[PBEsol] Ni_Si at the (131) twin boundary in C54 TiSi2, one solute atom per 0.73 nm², with a the shortest axis and c the longest (remark: not checked against measurements): Rice-Wang change in work of separation per solute atom, solute left in its as-cleaved position (negative if embrittling) = 0.70 eV